Simulation summary

DFT (PBEsol) gives Be2Zn5S7 (R3m) (+2% biaxial strain in the (0001) plane) an atomic volume of 18 Å^3/atom.

DFT (r2SCAN) gives PdNi12Ag3 (P4/mmm) a computed E_gap of 0.0 eV.

SevenNet-l3i5 (machine-learned potential) predicts that LiNbO3-type ZnGeO3 (R3c) has an atomic volume of 10 Å^3/atom.

optB88-vdW predicts that TiCrIrZn (F-43m) (-2% uniaxial strain along [001]) has an electronic DOS in a window of about ±0.2 eV centered on the Fermi energy of 0.260 states/eV per atom, an average band velocity magnitude at EF of 2.234 10⁵ m/s, a spin polarization near the Fermi level of -66.02 % and a highest spin moment of any atom of 2.769 μB.

DFT (r2SCAN) predicts that Ir3Pt2Al5 (P4/mmm) has an atomic volume of 14 Å^3/atom.

DFT (r2SCAN) predicts that InAuS (R-3m) has an atomic volume of 25 Å^3/atom.

DFT (PBEsol) predicts that MgMnH6 (P312) (remark: not the ground state) has a magnetic moment of 0.4 μ_B/atom.

DFT (r2SCAN) gives RbCr5S8 (C2/m) (biaxial ε∥ = +1.5%, (001) plane) a distance from S to its farthest first-shell neighbor of 2.551 angstrom and a relative change in the (001) interplanar spacing of -0.979 %.

DFT (PBEsol) predicts that In2WO6 (I-42m) has a hole conductivity effective mass (directional harmonic mean) of 1.567 mₑ, a VRH shear modulus G of 46.79 GPa, a Young's modulus (Voigt–Reuss–Hill average) of 127.0 GPa, an elastic constant C11 of 180.5 GPa and an elastic constant C12 of 141.9 GPa.

DFT (r2SCAN) predicts that La2Cr2CSi2 (I4/mmm) has an a-axis length of 4.017 angstrom, a lattice parameter c of 16.33 angstrom, a mass density of 5.670 g/cm3, an average nearest-neighbour interatomic distance of 2.294 angstrom, a min. La–1NN distance of 2.539 angstrom and a distance from La to its farthest first-shell neighbor of 2.539 angstrom.

hybrid DFT (HSE06) gives NaCu3ZrSe2S2 (Cmm2) a threshold energy for strong absorption (10 per micrometer) of 3.675 eV, a power reflection coefficient at 589 nm of 19.08 %, a refractive index n (λ = 589 nm) of 2.551, an Im(ñ) at 589 nm of 0.000, a refractive index n (λ = 193 nm) of 2.674 and an Im(ñ) at 193 nm of 0.801.

MACE-MPA-0 (machine-learned potential) gives Ni8Al2P (Immm) (uniaxial [100] strain of -1.2%) an elastic strain energy of 1.296 meV/atom and a uniaxial normal stress (compression negative) of -2.972 GPa.

optB88-vdW predicts that Ir2Co3Ag (P3m1) has a formation energy per atom of 0.2 eV atom⁻¹.

MS1 gives TiCoGe (P-62m) (at 10 gigapascals) an electronic DOS in a window of about ±0.2 eV centered on the Fermi energy of 0.446 states/eV per atom, a spin polarization near the Fermi level of 16.35 % and a highest spin moment of any atom of 0.873 μB.

BEEF-vdW predicts that Y2Ru3Cu (R-3m) has a formation energy per atom of -0.3 eV atom⁻¹.

hybrid DFT (HSE06) gives Li2SnTe3 (Cc) an atomic volume of 33 Å^3/atom.

DFT (LDA) predicts that PtAu15 (P-6m2) (remark: doubtful: it includes the strain energy of another functional's geometry) has a formation energy per atom of 0.0 eV atom⁻¹.

DFT (PBEsol) gives Y2MnNi4As3 (P-4m2) an electronic DOS in a window of about ±0.2 eV centered on the Fermi energy of 0.646 states/eV per atom, a spin polarization near the Fermi level of 2.60 % and a highest spin moment of any atom of 3.127 μB.

r2SCAN+rVV10 gives VSn3S2Se6 (P2/m) an atomic volume of 24 Å^3/atom.

DFT (PBEsol) gives Mg3Cd3Se2Te4 (P3m1) a hole conductivity effective mass (directional harmonic mean) of 0.288 mₑ.

SevenNet-0 (machine-learned potential) gives MnCo2In3 (P4/mmm) an elastic constant C44 of 35.34 GPa, a νH of 0.408, a speed of sound (longitudinal, polycrystalline) of 3.827 km/s, a vt (polycrystal) of 1.510 km/s and a Debye temperature from elastic wave velocities of 200.7 K.

DFT (r2SCAN) gives Ba3Cr2O8 (R-3m) (biaxial ε∥ = +0.75%, (10-10) plane) a magnetic moment of 0.2 μ_B/atom.

GW (G0W0 from r2SCAN) gives Al6PAs2Sb3 (P1) (keeping the Ga6PAs2Sb3 lattice) a computed smallest direct gap of 1.584 eV.

r2SCAN+D4 gives LuAlB2O6 (R-3) an effective mass of electrons of 1.37 mₑ.